Calculated properties

compound  space group  case  theory  result
SiSb  P6/mmm, hexagonal  -  DFT-r2SCAN  density 5.501 g cm⁻³; mean NN distance 2.796 Å; unit-cell parameter a 3.056 Å; lattice parameter c 5.591 Å; average Si-site bond length (8 nearest neighbors) 2.991 Å
Ag3CuNi2Sn2  Pm  +2% biaxial strain in the (001) plane, other dimensions held  DFT-PBEsol  calculated band gap E_g 0.00 eV